Task: estimate the rVV10 result for CaGe$_{3}$S$_{4}$ (space group Pm, #6) (remark: doubtful).
Answer: mean electron effective mass 0.61 electron masses

Q: What does PET-OMat-S (machine-learned potential) give for the praseodymium iridium silicide PrIrSi (space group P4/nmm, #129)?
A: The elastic constant C44 is 53.65 GPa, the Poisson's ratio (Hill average) is 0.158, the longitudinal speed of sound in a polycrystal is 4.017 km/s, the transverse speed of sound in a polycrystal is 2.559 km/s and the elastic Debye temperature is 303.3 K.

Q: What does DFT-HSE06 give for the zinc tin telluride Zn$_{2}$SnTe$_{4}$ (space group I$\bar{4}$, #82)?
A: The calculated band gap is 1.19 eV.

Task: estimate the DFT-r2SCAN result for B19 VPt (space group Pmma) (+1.5% uniaxial strain along [001]) (remark: without LO-TO splitting).
Answer: highest zone-center phonon frequency 245 cm⁻¹